{"formula": "amorphous In-Ga-Zn oxide (In:Ga:Zn = 2:1:3)", "case": "O atom (bonded to 2 In, 1 Ga and 1 Zn at 1.84 to 2.30 Å), defect-free, quenched sample 7", "xc": "r²SCAN", "remark": "such values missed their lab check; a learned potential made the glass", "¹⁷O C_Q [MHz]": 2.10, "quadrupolar asymmetry parameter η_Q": 0.88}
{"formula": "amorphous In-Ga-O with In:Ga = 1:5", "case": "O atom (bonded to 1 In and 2 Ga; 2.91 Å from the defect) at an O vacancy (charge +2; the missing O was bonded to 3 Ga; nearest metals Ga at 2.2 Å, Ga at 2.3 Å, Ga at 2.3 Å, Ga at 3.4 Å and In at 3.4 Å)", "xc": "HSE06 on r²SCAN geometries", "remark": "such values missed their lab check; a learned potential made the glass", "¹⁷O C_Q [MHz]": 6.19}